DFT results

Compound; Space group; Method; R2SCAN gap with the coupling [eV]
Li2Mg5H12; C2/m, monoclinic; r2SCAN with spin–orbit coupling; 2.46